tetragonal Pt4Te (platinum telluride) (space group P-421c)
functional: MS-PBEl
E_f: 0.1 eV/atom

Ti6InSn (space group Pmm2)
functional: DFT-r2SCAN
E_f: -0.3 eV/atom

orthorhombic La4RhCu3 intermetallic (space group Pmm2)
functional: BEEF-vdW
E_f: -0.4 eV/atom

monoclinic Hf3Ta4N7 (hafnium tantalum nitride) (space group C2/m)
functional: MACE-MPA-0 (machine-learned potential)
E_f: -1.3 eV/atom

NbHf2Se2Te4 (space group P3m1)
functional: rVV10
E_f: -0.6 eV/atom

monoclinic Mg2GeSiO6 (space group Cc)
functional: DFT (LDA)
remark: doubtful: it includes the strain energy of another functional's geometry
E_f: -2.8 eV/atom

cubic Ta5W3 intermetallic (space group Im-3m)
functional: optB86b-vdW
E_f: -0.1 eV/atom

rhombohedral Nb2AuAl3 intermetallic (space group R-3m)
functional: DFT-PBEsol
E_f: -0.5 eV/atom